We ran r2SCAN+rVV10 on CsZnBr3 (space group C2/m) and found that its 5p-projected electron count per Cs site in the occupied bands is 6.0, its VBM-referenced center of mass of the occupied Cs 5p partial DOS is -6.59 eV, its 3d-projected electron count per Zn site in the occupied bands is 10, its VBM-referenced center of mass of the occupied Zn 3d partial DOS is -5.45 eV, its 4p-projected electron count per Br site in the occupied bands is 5.7 and its VBM-referenced center of mass of the occupied Br 4p partial DOS is -1.24 eV.

We ran r2SCAN+rVV10 on C18H12N6NiS4 (space group P-1) and found that its 3d-projected electron count per Ni site in the occupied bands is 8.7, its VBM-referenced center of mass of the occupied Ni 3d partial DOS is -1.91 eV, its 2p-projected electron count per C site in the occupied bands is 2.4, its VBM-referenced center of mass of the occupied C 2p partial DOS is -6.32 eV, its 2p-projected electron count per N site in the occupied bands is 3.3 and its VBM-referenced center of mass of the occupied N 2p partial DOS is -5.48 eV.

When Sc<sub>2</sub>Ba<sub>2</sub>Si<sub>2</sub>O (space group I4/mmm, no. 139) is calculated with r2SCAN+rVV10, the 2p-projected electron count per O site in the occupied bands is 5.0 and the occupied O 2p band center relative to the Fermi level is -5.51 eV.

When Zn<sub>3</sub>LaSb<sub>3</sub> (space group P6<sub>3</sub>/mmc, no. 194) is calculated with r2SCAN+rVV10, the 5d-projected electron count per La site in the occupied bands is 2.1, the 4f-projected electron count per La site in the occupied bands is 0.2, the VBM-referenced center of mass of the occupied La 4f partial DOS is -1.77 eV, the 3d-projected electron count per Zn site in the occupied bands is 10, the VBM-referenced center of mass of the occupied Zn 3d partial DOS is -7.69 eV and the 5s-projected electron count per Sb site in the occupied bands is 1.7.

When U<sub>3</sub>MgK<sub>4</sub>N<sub>8</sub> (space group R-3m, no. 166) is calculated with r2SCAN, the 2p-projected electron count per N site in the occupied bands is 3.9 and the VBM-referenced center of mass of the occupied N 2p partial DOS is -1.69 eV.

When C<sub>3</sub>H<sub>10</sub>N<sub>2</sub>O<sub>5</sub> (space group Pna2<sub>1</sub>, no. 33) is calculated with r2SCAN+rVV10, the 2p-projected electron count per N site in the occupied bands is 4.2 and the VBM-referenced center of mass of the occupied N 2p partial DOS is -7.21 eV.

When C4H10BN3 (space group P21/c) is calculated with r2SCAN+rVV10, the 2p-projected electron count per C site in the occupied bands is 2.8, the VBM-referenced center of mass of the occupied C 2p partial DOS is -4.81 eV, the 1s-projected electron count per H site in the occupied bands is 0.8, the VBM-referenced center of mass of the occupied H 1s partial DOS is -3.83 eV, the 2p-projected electron count per B site in the occupied bands is 2.7 and the VBM-referenced center of mass of the occupied B 2p partial DOS is -1.36 eV.

When Sn<sub>4</sub>Ga<sub>3</sub>In<sub>8</sub> (space group P-4m2, no. 115) is calculated with r2SCAN, the 4p-projected electron count per Ga site in the occupied bands is 1.9, the occupied Ga 4p band center relative to the Fermi level is -4.04 eV, the 5s-projected electron count per Sn site in the occupied bands is 1.5, the occupied Sn 5s band center relative to the Fermi level is -6.50 eV, the 5p-projected electron count per Sn site in the occupied bands is 2.3 and the occupied Sn 5p band center relative to the Fermi level is -3.18 eV.

We ran r2SCAN on Zn<sub>6</sub>Sc<sub>2</sub>La (space group P6/mmm, no. 191) and found that its 5d-projected electron count per La site in the occupied bands is 3.2, its occupied La 5d band center relative to the Fermi level is -2.16 eV, its 4f-projected electron count per La site in the occupied bands is 0.2, its occupied La 4f band center relative to the Fermi level is -1.33 eV, its 3d-projected electron count per Sc site in the occupied bands is 2.1 and its occupied Sc 3d band center relative to the Fermi level is -1.51 eV.

When NH<sub>3</sub>SO<sub>3</sub> (space group Pbca, no. 61) is calculated with r2SCAN+rVV10, the 2p-projected electron count per O site in the occupied bands is 4.8 and the VBM-referenced center of mass of the occupied O 2p partial DOS is -2.45 eV.

When La2PtCu (space group Amm2) is calculated with r2SCAN, the 5d-projected electron count per La site in the occupied bands is 2.2, the occupied La 5d band center relative to the Fermi level is -2.16 eV, the 4f-projected electron count per La site in the occupied bands is 0.2, the occupied La 4f band center relative to the Fermi level is -2.10 eV, the 5d-projected electron count per Pt site in the occupied bands is 8.9 and the occupied Pt 5d band center relative to the Fermi level is -3.45 eV.

When ordered SrAu<sub>2</sub>In<sub>1.5</sub>Al<sub>0.5</sub> (space group P-4m2, no. 115) is calculated with r2SCAN, the 3p-projected electron count per Al site in the occupied bands is 2.4 and the occupied Al 3p band center relative to the Fermi level is -2.85 eV.